Q: What does r2SCAN on HSE06 geometries give for tellurium substituting for oxygen (Te_O) in monoclinic zirconium oxide (charge -1, spin 1/2, on the O site with 3 Zr at a mean 2.09 Å, about C1 symmetry, nucleus: Zr with 6 O at 2.11 to 2.26 Å and 1 Te at 2.60 Å, with the most spin) (remark: hardly checked against measurements for such a metal; the orbital term is left out, and may be large; the isotropic part lacks core polarization; in a test radical the isotropic part was over 25% off the all-electron value)?
A: The b(⁹¹Zr) (axial hf coupling, A∥ = a + 2b) is 8.91 MHz.

Q: What does DD-PBE0 on HSE06 geometries give for the gallium–gallium complex (Ga_Hf–Ga_Hf) in hafnium zirconate (Pc) (polar orthorhombic phase, Hf and Zr in alternate (001) planes, charge -1, spin 1/2, about C1 symmetry, nucleus: Zr with 7 O at 2.03 to 2.29 Å, 2.19 Å from the atom with the most spin) (remark: this charge is never the stable one; the isotropic part lacks core polarization)?
A: The b(⁹¹Zr) (axial hf coupling, A∥ = a + 2b) is -0.46 MHz.